First-principles data

[DFT-r2SCAN] CaSn3Te4 (calcium tin telluride) in I4132: ρ_calc = 5.75 g/cm^3, signed distance to the hull of all other phases (positive above) = 25 meV atom⁻¹, cohesion energy = 3.26 eV/atom